DFT-HSE06 predicts that SmRbO2 (R-3m, #166) (remark: 4f levels left out) has a calculated least direct gap of 5.04 eV.